First-principles data

When LuNbO4 (C2/c) is measured, the static permittivity is 17.4 (ceramic, microwave frequency (GHz)).
Q: What does GGA-PBEsol give for scheelite LuNbO4 in I41/a?
A: The total (electronic + ionic) dielectric constant is 23.2.

Measurements on BaO2 (I4/mmm) find a static permittivity of 10.7 (298 K, at 2 MHz).
Q: What does r²SCAN give for tetragonal BaO$_2$ in I4/mmm, #139?
A: The total (electronic + ionic) dielectric constant is 14.0.

Task: estimate the r²SCAN result for monoclinic Rb$_3$BAs$_2$ in C2/c, #15 (under +1.8% shear between [001] and [010]).
Answer: total (electronic + ionic) dielectric constant 8.3

Q: What does GGA-PBEsol give for Rb2LiInBr2Cl4 in P-1?
A: The total (electronic + ionic) dielectric constant is 9.2.

As measured, Bi2S3 (Pnma) has a static permittivity of 100 (single crystal).
Task: estimate the r2SCAN+D4 result for Bi2S3 in R-3c.
Answer: total (electronic + ionic) dielectric constant 86.5

Task: estimate the GGA-PBEsol result for MgK2ZnH2F4 in I4/mmm.
Answer: total (electronic + ionic) dielectric constant 11.0

Q: What does GGA-PBEsol give for rhombohedral Cd$_2$YPO$_6$ in R-3, #148?
A: The total (electronic + ionic) dielectric constant is 32.2.

Task: estimate the r2SCAN+D3(BJ) result for trigonal ScAcTeO$_6$ in P312, #149.
Answer: total (electronic + ionic) dielectric constant 13.3